Q: What does r2SCAN+rVV10 give for CaMo6Te8 [R-3]?
A: The highest plasma frequency is 1.21 eV and the ratio of the highest to the middle plasma frequency is 1.0.